formula	case	method	remark	ΔE<sub>TS</sub> relative to the clean surface (gas-phase reference for both) [eV]
reaction Ru(acac)2(CO)2* → Ru(CH3C(O)CHC(CH2)O)(acac)(CO)2* + H* on Ru(0001) precovered with 13.2 Al per nm²	1.59 nm² cell, acac: acetylacetonate	rev-vdW-DF2	this method missed its lab check on clean surfaces' barriers; the surface itself rearranges; the search may have missed a lower arrangement of the layer; it binds differently on the clean surface	0.86
reaction Mo(C6H6)* → Mo* + C6H6* on Mo(110) precovered with 4.5 CN per nm²	1.12 nm² cell	r2SCAN+rVV10//rev-vdW-DF2	the same calculation in rev-vdW-DF2 missed its lab check on clean surfaces' barriers; the layer rearranges into a higher form than its reference, and a lower one may exist; the clean surface was searched harder than the layer; only an estimate, as no saddle converged; it binds differently on the clean surface	1.95
the reaction CH3OH* → CH2OH* + H* on Rh(111) precovered with 3.0 CH2CHCH2 per nm²	1.01 nm² cell	rev-vdW-DF2	this method missed its lab check on clean surfaces' barriers; it binds differently on the clean surface	0.20
reaction Ir(MeCp)(chd)* + O* → Ir(cyclo[CH2CHCHCHCHCH])(MeCp)* + OH* on Ir(111) precovered with 5.0 O per nm²	1.61 nm² cell, chd: 1,3-cyclohexadiene	r2SCAN+rVV10//rev-vdW-DF2	the same calculation in rev-vdW-DF2 missed its lab check on clean surfaces' barriers; the clean surface's cell may differ in width	-0.09